crystal	case	functional	remark	core-level C 1s binding energy (from the vacuum level of the adsorbate-free surface, calibrated to one measured line) [eV]
dehydrated a-SiO2 (strained, exposed Si sites, 1.4 free OH nm⁻²)	C atom (bonded to H and 2 C; one of 4 alike) of intact adsorbed benzotriazole, coverage 0.69 per nm²	PBEsol ΔSCF on r²SCAN+rVV10 geometries	its lab check passed, but had no case like this; one small patch, and a learned potential made the glass; the surface is metastable, as it has a lower form	291.40